Simulation summary

1. wurtzite InAs [P63mc]: SG4 computed gap between filled and empty levels 0.000 eV
2. Ba<sub>2</sub>Au<sub>6</sub>Ge<sub>3</sub> [P-62m], (10-10) face, slab thickness = 20.5 Å: SG4 (remark: doubtful: it includes the strain energy of another functional's geometry) surface energy 0.6 J/m²
3. Ti<sub>4</sub>SiBi<sub>2</sub> [I4/mcm], (1 0 1) face, slab thickness = 8.9 Å: hybrid DFT (HSE06) work function 3.8 eV
4. HfTiVSe<sub>6</sub> [Cm], sheet, number of layers: 1: HISS net moment 0.2 μB per atom
5. Tl<sub>2</sub>MnBr<sub>6</sub> [Fm-3m]: PBEsol+SOC net moment 0.3 μB per atom
6. RbBrF<sub>2</sub> [R-3m]: optB88-vdW mean electron mass 0.99 electron masses
7. A15 V<sub>3</sub>Si [Pm-3n], ruthenium incorporated on the vanadium sublattice (Ru<sub>V</sub>), 1 out of 24: hybrid DFT (HSE06) (remark: doubtful: it includes the strain energy of another functional's geometry) substitution energy -1.4 eV
8. Sc<sub>10</sub>Ge<sub>3</sub>Te<sub>3</sub> [P31m], arsenic incorporated on the germanium sublattice (AsGe), 1 out of 9: vdW-DF3-opt1 (remark: doubtful: it includes the strain energy of another functional's geometry) substitution energy -0.6 eV
9. PdZn<sub>5</sub> [Cmmm], (0 1 0) face, slab thickness = 11.5 Å: hybrid DFT (HSE06) computed band gap 0.0 eV
10. PbTe [P63/mmc], (11-20) surface, 11.2 Å film: DFT (PBEsol) work function 4.3 eV [measured: PbTe (cubic, Fm-3m): work function 5 eV (298 K)]
11. β-cristobalite SiO<sub>2</sub> [I-42d], beryllium incorporated on the silicon sublattice (BeSi), 1 out of 16: r2SCAN+rVV10 net spin moment of the cell 2 μB, largest spin moment on one atom 0.385 μB
12. MnCoPtAl [F-43m], (1 1 0) face, slab thickness = 4.2 Å: DFT (r2SCAN) surface energy 2.0 J/m²
13. CeCr<sub>2</sub>CSi<sub>2</sub> [P4/mmm], neutral cerium vacancy (VCe), 24-site supercell: AM05 density of states within about 0.4 eV of the Fermi level 0.996 states/eV per atom
14. TiW2CrN2 [P4mm], (110) surface, 8.4 Å film: DFT (r2SCAN) density of states within about 0.2 eV of the Fermi level 0.371 states/eV per atom
15. VPt2Pd6 [Fmmm], (100) surface, 7.7 Å film: hybrid DFT (HSE06) work function 4.9 eV
16. Rh<sub>3</sub>AuZn<sub>4</sub> [Pmmm], nickel incorporated on the gold sublattice (NiAu), 1 out of 4: DFT (PBEsol) substitution energy 0.2 eV
17. Hf<sub>5</sub>TiN<sub>6</sub> [P2/m], chlorine incorporated on the nitrogen sublattice (ClN) (site 4 of 4), 1 out of 12: DFT (r2SCAN) lattice constant a 5.577 Å, lattice constant b 3.215 Å, lattice constant c 7.876 Å, mean distance from the doped site to its 6 nearest neighbours 2.519 Å, change in volume per atom 4.214 %
18. LiRuO<sub>3</sub> [Pnma], (0 0 1) face, slab thickness = 7.5 Å: PBEsol+DMFT largest lasting moment of a d shell in the paramagnet 0.642 μB, largest instantaneous moment of a d shell 1.677 μB, mass enhancement of the quasiparticles 1.476
19. TaCo<sub>2</sub>In [Fm-3m], (1 1 0) face, slab thickness = 6.4 Å: DFT (r2SCAN) density of states within about 0.2 eV of the Fermi level 0.738 states/eV per atom, spin polarisation near the Fermi level -2.12 %, largest spin moment on one atom 1.409 μB
20. MgYNi2Si2 [P-3m1], (10-10) surface, 7.0 Å film: vdW-DF-cx (remark: doubtful: it includes the strain energy of another functional's geometry) surface energy 2.4 J/m²
21. Mg<sub>2</sub>AuSn [P4/mmm], (1 1 0) face, slab thickness = 13.8 Å: DFT (PBEsol) density of states within about 0.2 eV of the Fermi level 0.354 states/eV per atom
22. WRuCo<sub>2</sub> [P4/mmm], neutral tungsten on the ruthenium site (WRu), 32-atom cell, μ<sub>i</sub> = μ<sub>i</sub>(pure element): SevenNet-0 (machine-learned potential) defect formation energy 0.3 eV
23. Ta3NbIr5 [Imm2]: MACE-MPA-0 (machine-learned potential) bulk modulus 264 GPa
24. SrPd2Ga5 [Immm], La substituting for Sr, 1 in 4: hybrid DFT (HSE06) (remark: doubtful: it includes the strain energy of another functional's geometry) substitution energy -0.9 eV